Relaxed structures from a DFT study of C on B's site at the perfect screw dislocation in BN (F-43m)

They can include metastable forms and reference structures, such as a clean host or a free molecule. Learned potentials proposed many of the starting structures, and made any amorphous part.

The defect in the dipole's cell (B287CN288, net moment 1 μB), relaxed in r2SCAN:
576
Lattice="13.5706 -12.5353 1.2763 13.1723 12.5353 -1.2763 0 0 10.2107" pbc="T T T"
N 7.884 5.995 -0.607
B 9.376 6.501 -0.48
N 9.377 8.05 -0.457
N 10.878 3.887 -0.354
N 16.784 6.028 -0.356
B 18.264 6.554 -0.431
N 15.317 3.931 -0.273
B 12.353 4.421 -0.311
B 16.786 4.469 -0.327
N 12.346 5.984 -0.335
B 13.82 6.521 -0.31
N 13.814 8.084 -0.284
B 10.854 8.578 -0.34
B 15.283 8.622 -0.277
N 10.85 10.134 -0.252
N 13.874 1.824 -0.156
B 15.329 2.367 -0.192
N 15.265 10.188 -0.198
B 12.304 10.678 -0.169
N 12.475 -0.29 0.03
B 9.506 0.194 0.009
B 25.084 0.223 0.018
B 2.739 0.284 0.025
B 13.915 0.255 -0.019
B 16.921 -1.805 0.186
N 8.152 -0.386 0.245
B 7.048 0.387 0.244
N 2.706 1.852 0.169
N 11.048 -2.401 0.252
B 4.158 2.398 0.251
N 4.159 3.953 0.34
B 19.949 -3.901 0.506
N 19.946 -2.335 0.454
B 8.084 -1.86 0.481
N 7.129 1.865 0.506
B 22.028 2.324 0.488
N 22.005 3.885 0.519
B 5.638 4.477 0.457
B 7.132 6.536 0.601
B 6.576 -3.901 0.766
N 6.573 -2.337 0.815
B 21.442 -1.856 0.774
N 20.49 1.841 0.805
B 8.649 2.332 0.791
N 8.64 3.894 0.762
B 19.008 4.476 0.822
N 10.122 5.972 0.843
N 19.012 6.027 0.798
N 5.088 -4.42 0.866
N 17.531 3.952 0.937
B 10.129 4.412 0.864
B 11.602 6.501 0.92
B 16.039 6.544 0.943
N 11.598 8.06 0.948
N 21.493 -0.363 1.033
C 20.407 0.397 1.025
B 17.532 2.396 1.025
N 13.102 3.906 0.998
B 14.571 4.445 0.993
N 14.565 6.008 0.966
N 16.033 8.108 0.966
B 13.067 8.598 1.004
B 3.551 -1.807 1.084
N 11.661 1.798 1.078
N 16.079 1.852 1.107
B 13.119 2.34 1.078
N 13.054 10.162 1.084
B 14.509 10.705 1.122
N 25.847 -0.29 1.249
B 16.111 0.285 1.248
N 10.29 -0.319 1.342
N 14.67 -0.262 1.298
N 3.496 -0.235 1.254
N 19.087 -0.186 1.258
B 11.717 0.225 1.264
B 22.871 0.207 1.289
B 0.544 0.255 1.295
B 4.921 0.323 1.333
B 14.708 -1.829 1.429
N 11.859 -10.738 1.478
B 13.318 -10.196 1.476
B 13.266 -3.937 1.548
N 13.253 -2.373 1.468
N 17.696 -2.317 1.542
B 10.299 -1.879 1.525
N 4.905 1.879 1.525
N 13.3 -8.629 1.556
B 14.77 -8.09 1.56
N 14.765 -6.526 1.586
B 11.8 -6.035 1.633
B 16.239 -5.989 1.609
N 11.796 -4.476 1.604
N 16.234 -4.424 1.585
B 17.711 -3.894 1.625
B 19.168 -1.799 1.575
N 22.798 1.777 1.609
B 10.327 -8.127 1.691
N 10.319 -6.566 1.71
N 8.837 -2.42 1.702
B 6.366 2.411 1.708
N 19.212 -6.507 1.755
B 8.829 -3.951 1.774
N 6.388 3.947 1.781
N 20.703 -4.443 1.867
B 21.254 4.44 1.883
N 7.884 5.996 1.946
B 7.329 -6.001 1.952
N 7.331 -4.445 1.958
B 22.201 -3.946 2.048
N 19.758 3.949 2.05
B 7.885 4.44 1.951
N 22.207 -2.411 2.114
B 19.742 2.416 2.136
B 9.375 6.503 2.072
B 18.264 6.555 2.122
N 9.375 8.054 2.094
B 4.337 -3.897 2.201
B 5.787 -1.795 2.25
N 9.427 1.779 2.227
N 10.878 3.888 2.199
B 12.353 4.421 2.242
B 16.786 4.469 2.226
N 12.346 5.985 2.218
N 16.784 6.028 2.197
B 13.82 6.521 2.243
B 10.852 8.58 2.212
N 4.318 -2.327 2.281
B 23.671 -1.877 2.301
N 18.282 1.88 2.305
B 10.895 2.317 2.279
N 15.317 3.931 2.279
N 13.814 8.084 2.269
B 15.283 8.622 2.276
N 10.848 10.136 2.299
N 13.875 1.824 2.396
B 15.329 2.367 2.361
N 15.265 10.188 2.355
B 12.303 10.679 2.384
N 1.299 -0.262 2.531
N 23.664 -0.318 2.491
N 5.696 -0.206 2.534
B 13.916 0.255 2.534
B 18.302 0.327 2.495
N 12.475 -0.29 2.582
N 16.874 -0.232 2.566
B 9.506 0.194 2.562
B 25.091 0.225 2.567
B 2.74 0.284 2.578
N 14.073 -10.711 2.71
B 15.527 -10.168 2.744
N 15.466 -2.345 2.748
B 12.503 -1.856 2.721
B 16.925 -1.803 2.741
N 2.706 1.852 2.722
B 11.096 -10.219 2.83
N 15.516 -8.603 2.826
N 14.013 -4.45 2.836
B 15.484 -3.911 2.828
N 11.048 -2.4 2.804
N 8.152 -0.386 2.797
B 7.048 0.387 2.796
B 4.158 2.398 2.804
N 11.076 -8.649 2.908
B 12.552 -8.114 2.865
B 16.985 -8.065 2.88
N 12.545 -6.551 2.888
N 16.984 -6.505 2.908
B 14.019 -6.013 2.862
B 11.052 -3.956 2.892
N 4.159 3.953 2.892
B 9.574 -6.035 3.032
B 18.464 -5.979 2.983
N 9.575 -4.486 3.008
N 18.461 -4.417 2.961
N 19.945 -2.332 3.004
B 8.084 -1.859 3.033
B 5.638 4.477 3.009
B 19.949 -3.898 3.059
N 7.129 1.865 3.058
B 22.014 2.339 3.052
N 22.012 3.898 3.071
N 8.083 -6.541 3.159
B 7.131 6.537 3.153
B 6.576 -3.9 3.319
B 21.459 -1.85 3.337
N 20.503 1.881 3.337
B 8.649 2.332 3.344
N 8.64 3.895 3.315
N 5.088 -4.42 3.418
N 6.573 -2.337 3.367
B 10.128 4.413 3.416
B 19.008 4.478 3.376
N 10.121 5.973 3.395
N 19.012 6.029 3.351
B 20.423 0.398 3.542
N 17.531 3.953 3.49
B 14.571 4.445 3.545
N 14.565 6.008 3.519
B 11.601 6.502 3.472
B 16.039 6.544 3.495
N 11.597 8.061 3.5
N 16.033 8.108 3.519
B 3.551 -1.807 3.637
N 21.529 -0.381 3.565
N 11.661 1.798 3.631
B 13.119 2.34 3.631
B 17.532 2.398 3.579
N 13.102 3.906 3.55
B 13.067 8.599 3.556
N 13.053 10.162 3.637
N 16.08 1.852 3.66
B 14.508 10.705 3.675
N 14.672 -0.261 3.849
N 25.847 -0.29 3.801
N 3.496 -0.235 3.807
N 19.07 -0.2 3.827
B 11.717 0.225 3.817
B 22.876 0.195 3.826
B 0.544 0.255 3.848
B 16.114 0.286 3.801
N 10.29 -0.319 3.894
B 4.921 0.323 3.886
N 11.86 -10.737 4.03
B 13.318 -10.195 4.029
N 13.253 -2.373 4.02
B 14.709 -1.829 3.982
N 13.301 -8.629 4.108
B 14.77 -8.09 4.113
N 14.764 -6.526 4.139
N 16.232 -4.426 4.138
B 13.267 -3.936 4.101
N 17.691 -2.324 4.095
B 10.299 -1.879 4.078
B 19.16 -1.789 4.122
N 4.905 1.879 4.078
B 10.327 -8.122 4.244
B 11.8 -6.034 4.186
B 16.238 -5.99 4.162
N 11.797 -4.475 4.157
B 17.709 -3.895 4.178
N 22.799 1.78 4.161
N 10.321 -6.563 4.262
N 19.212 -6.507 4.307
B 8.829 -3.951 4.327
N 8.837 -2.419 4.254
B 6.365 2.411 4.26
N 6.387 3.946 4.334
N 20.702 -4.442 4.42
B 21.255 4.442 4.436
B 7.33 -5.999 4.505
N 7.331 -4.444 4.511
B 7.884 4.44 4.503
N 7.884 5.996 4.498
B 22.201 -3.947 4.604
N 19.758 3.95 4.606
B 9.375 6.503 4.625
N 9.376 8.051 4.648
N 22.209 -2.416 4.674
B 19.743 2.413 4.679
N 16.784 6.029 4.75
B 18.264 6.555 4.675
B 4.337 -3.897 4.754
N 4.317 -2.327 4.834
B 5.787 -1.795 4.803
N 9.427 1.779 4.779
B 10.895 2.317 4.832
N 10.878 3.888 4.751
N 15.317 3.931 4.832
B 12.353 4.421 4.794
B 16.786 4.47 4.779
N 12.346 5.985 4.77
B 13.82 6.521 4.796
N 13.813 8.084 4.821
B 10.852 8.58 4.765
B 15.283 8.622 4.828
B 23.67 -1.878 4.856
N 13.874 1.824 4.948
N 18.28 1.88 4.856
B 15.329 2.367 4.914
N 10.849 10.135 4.853
N 15.264 10.188 4.907
B 12.302 10.679 4.937
N 23.662 -0.319 5.043
B 18.297 0.324 5.039
N 1.298 -0.262 5.084
N 12.475 -0.29 5.134
N 5.696 -0.206 5.087
N 16.869 -0.233 5.121
B 9.506 0.194 5.114
B 25.087 0.225 5.12
B 2.739 0.284 5.131
B 13.916 0.255 5.086
N 14.073 -10.711 5.263
B 15.527 -10.168 5.297
N 15.464 -2.346 5.301
B 12.502 -1.856 5.273
B 16.923 -1.805 5.293
B 7.048 0.387 5.349
N 2.706 1.852 5.274
B 11.093 -10.218 5.383
N 15.516 -8.604 5.379
B 12.552 -8.114 5.417
B 16.984 -8.065 5.433
N 12.545 -6.551 5.44
B 14.019 -6.014 5.415
N 14.013 -4.45 5.388
B 11.052 -3.956 5.444
B 15.482 -3.912 5.381
N 11.048 -2.4 5.357
N 8.152 -0.385 5.35
B 4.158 2.398 5.357
N 4.159 3.953 5.445
N 11.077 -8.647 5.461
N 16.983 -6.506 5.461
B 18.464 -5.979 5.536
N 18.46 -4.418 5.513
B 9.574 -6.033 5.585
N 9.575 -4.485 5.56
B 19.947 -3.898 5.611
N 19.944 -2.335 5.559
B 8.084 -1.859 5.586
N 7.129 1.865 5.611
B 22.018 2.332 5.599
N 22.011 3.895 5.624
B 5.637 4.477 5.562
N 8.083 -6.539 5.713
B 7.131 6.536 5.706
B 6.576 -3.9 5.872
N 6.573 -2.337 5.92
B 21.456 -1.856 5.895
N 20.501 1.867 5.887
B 8.649 2.332 5.896
N 8.64 3.895 5.867
B 19.009 4.476 5.928
N 10.122 5.972 5.948
N 19.012 6.028 5.905
N 5.088 -4.42 5.971
N 17.531 3.952 6.043
B 10.129 4.413 5.969
B 11.601 6.501 6.025
B 16.039 6.544 6.048
N 21.523 -0.385 6.137
B 20.418 0.388 6.138
B 17.532 2.396 6.131
N 13.102 3.906 6.103
B 14.571 4.445 6.098
N 14.565 6.008 6.071
N 11.598 8.061 6.053
N 16.032 8.108 6.071
B 13.067 8.599 6.109
B 3.55 -1.807 6.19
N 11.66 1.798 6.183
N 16.078 1.851 6.212
B 13.119 2.34 6.183
N 13.053 10.162 6.19
B 14.508 10.705 6.228
N 10.29 -0.319 6.447
N 14.669 -0.262 6.401
N 25.845 -0.29 6.354
N 3.496 -0.235 6.36
N 19.066 -0.207 6.39
B 11.717 0.225 6.369
B 22.875 0.193 6.379
B 0.542 0.255 6.401
B 4.921 0.323 6.439
B 16.111 0.284 6.353
B 14.707 -1.83 6.534
N 11.859 -10.737 6.583
B 13.317 -10.196 6.581
N 13.252 -2.373 6.573
N 17.688 -2.326 6.648
B 10.299 -1.879 6.63
N 4.905 1.879 6.631
N 13.3 -8.629 6.661
B 14.769 -8.09 6.666
N 14.764 -6.527 6.692
B 11.8 -6.034 6.738
B 16.238 -5.99 6.715
N 11.797 -4.475 6.709
N 16.231 -4.427 6.691
B 13.266 -3.937 6.654
B 17.708 -3.896 6.73
B 19.157 -1.792 6.675
N 22.797 1.778 6.715
B 10.327 -8.123 6.796
N 10.321 -6.563 6.815
N 8.837 -2.419 6.807
B 6.365 2.411 6.813
N 19.211 -6.507 6.86
B 8.829 -3.951 6.88
N 6.387 3.946 6.887
N 20.702 -4.444 6.973
B 21.254 4.438 6.987
B 7.33 -6 7.058
N 7.331 -4.444 7.064
B 7.884 4.44 7.056
N 7.884 5.995 7.051
B 22.201 -3.95 7.157
N 22.208 -2.42 7.229
B 19.738 2.406 7.236
N 19.758 3.944 7.159
B 9.375 6.501 7.178
B 18.265 6.554 7.228
N 9.376 8.05 7.201
B 4.337 -3.897 7.307
N 9.427 1.779 7.332
N 10.878 3.887 7.304
B 12.353 4.421 7.347
B 16.786 4.469 7.331
N 12.346 5.984 7.323
N 16.784 6.028 7.302
B 13.82 6.521 7.348
B 10.852 8.579 7.318
N 4.317 -2.327 7.387
B 23.669 -1.879 7.409
B 5.787 -1.795 7.356
N 18.277 1.876 7.41
B 10.895 2.317 7.384
N 15.317 3.931 7.385
N 13.814 8.084 7.374
B 15.283 8.622 7.381
N 10.848 10.135 7.407
N 13.874 1.824 7.501
B 15.329 2.367 7.466
N 15.265 10.188 7.46
B 12.302 10.679 7.49
N 1.297 -0.262 7.637
N 23.659 -0.32 7.598
N 5.696 -0.206 7.639
B 13.915 0.255 7.638
B 18.293 0.316 7.596
N 12.475 -0.29 7.687
N 16.863 -0.235 7.674
B 9.506 0.194 7.667
B 25.085 0.224 7.674
B 2.739 0.284 7.683
N 14.072 -10.711 7.816
B 15.527 -10.168 7.85
B 12.502 -1.856 7.826
B 16.919 -1.807 7.844
N 2.706 1.851 7.827
B 11.092 -10.219 7.936
N 15.515 -8.604 7.932
N 14.012 -4.451 7.941
B 15.481 -3.913 7.933
N 11.048 -2.4 7.91
N 15.462 -2.347 7.853
N 8.152 -0.386 7.903
B 7.048 0.387 7.902
B 4.157 2.398 7.909
N 11.076 -8.648 8.014
B 12.551 -8.115 7.97
B 16.984 -8.065 7.985
N 12.545 -6.551 7.993
N 16.983 -6.506 8.014
B 14.019 -6.014 7.968
B 11.051 -3.957 7.997
N 4.159 3.953 7.998
B 9.574 -6.035 8.138
B 18.463 -5.98 8.088
N 9.575 -4.486 8.113
N 18.459 -4.42 8.066
N 19.943 -2.337 8.113
B 8.084 -1.859 8.139
B 5.637 4.477 8.115
B 19.946 -3.899 8.164
N 7.129 1.865 8.164
B 22.015 2.329 8.153
N 22.009 3.892 8.177
N 8.083 -6.541 8.266
B 7.131 6.535 8.259
B 6.576 -3.9 8.425
B 21.455 -1.858 8.447
N 20.496 1.861 8.45
B 8.649 2.332 8.449
N 8.64 3.894 8.42
N 5.088 -4.42 8.524
N 6.573 -2.337 8.473
B 10.129 4.412 8.522
B 19.009 4.473 8.48
N 10.122 5.972 8.501
N 19.013 6.025 8.457
N 17.531 3.951 8.595
N 14.565 6.008 8.624
B 11.602 6.501 8.578
B 16.039 6.544 8.601
N 11.598 8.06 8.606
N 16.033 8.108 8.624
B 3.55 -1.807 8.742
N 21.521 -0.393 8.709
B 20.41 0.381 8.738
N 11.661 1.798 8.736
B 13.119 2.34 8.736
B 17.53 2.396 8.682
N 13.102 3.906 8.656
B 14.571 4.445 8.651
B 13.067 8.598 8.662
N 13.054 10.162 8.742
N 16.078 1.851 8.765
B 14.509 10.705 8.78
N 25.843 -0.29 8.908
N 3.496 -0.235 8.912
N 19.052 -0.214 8.938
B 11.717 0.225 8.922
B 22.87 0.188 8.936
B 16.109 0.284 8.905
N 10.29 -0.32 9
N 14.669 -0.262 8.955
B 0.542 0.255 8.954
B 4.921 0.323 8.992
N 11.858 -10.738 9.136
B 13.316 -10.196 9.134
N 13.252 -2.373 9.126
B 14.707 -1.83 9.087
N 13.3 -8.629 9.214
B 14.769 -8.09 9.218
N 14.764 -6.527 9.244
N 16.231 -4.428 9.243
B 13.266 -3.937 9.206
N 17.686 -2.328 9.2
B 10.299 -1.88 9.183
B 19.149 -1.791 9.221
N 4.905 1.879 9.183
B 10.326 -8.125 9.349
B 11.8 -6.035 9.291
B 16.237 -5.99 9.267
N 11.796 -4.476 9.262
B 17.707 -3.897 9.282
N 22.795 1.777 9.27
N 10.32 -6.565 9.368
N 19.212 -6.508 9.413
B 8.829 -3.952 9.432
N 8.837 -2.42 9.36
B 6.365 2.411 9.365
N 6.387 3.946 9.439
N 20.703 -4.445 9.526
B 21.253 4.436 9.539
B 7.33 -6.002 9.61
N 7.331 -4.446 9.617
B 7.885 4.44 9.609
B 22.202 -3.953 9.711
N 19.758 3.94 9.714
N 22.209 -2.422 9.781
B 19.736 2.401 9.779
B 4.337 -3.897 9.859
N 4.317 -2.327 9.939
B 5.787 -1.795 9.908
N 9.427 1.779 9.885
B 10.895 2.317 9.937
B 23.669 -1.881 9.964
N 18.278 1.875 9.96
B 18.288 0.316 10.139
N 1.298 -0.262 10.189
N 23.653 -0.32 10.159
N 5.696 -0.206 10.192
N 16.864 -0.235 10.23
N 14.072 -10.712 10.368
B 15.527 -10.168 10.403
N 15.464 -2.347 10.407
B 12.502 -1.857 10.379
B 11.093 -10.22 10.488
N 15.516 -8.604 10.484
B 12.552 -8.115 10.523
B 16.985 -8.065 10.538
N 12.545 -6.552 10.546
B 14.019 -6.014 10.52
N 14.013 -4.451 10.494
B 11.051 -3.957 10.55
B 15.482 -3.912 10.486
N 11.076 -8.65 10.567
N 16.983 -6.506 10.566
B 18.464 -5.98 10.641
N 18.461 -4.418 10.619
B 9.574 -6.036 10.69
N 9.575 -4.487 10.666
N 8.082 -6.544 10.818
